First-principles data

We ran MACE-MPA-0 (machine-learned potential) on substitutional P on the Se site (next to 3 Mo) in TaMoS2Se2 (space group P3m1, trigonal) (1/8 substitution) (remark: doubtful: it includes the strain energy of another functional's geometry) and found that its substitution energy is 1.26 eV. When substitutional S on the N site (next to 2 Nb and 4 Ta) in ordered Ta0.75Nb0.25N (space group Cmm2, orthorhombic) (x_S = 25%) is calculated with DFT (PBE), the lattice constant a is 5.995 Å, the lattice constant b is 6.094 Å, the lattice constant c is 5.311 Å, the mean distance from the doped site to its 6 nearest neighbours is 2.366 Å and the change in volume per atom is 10.95 %.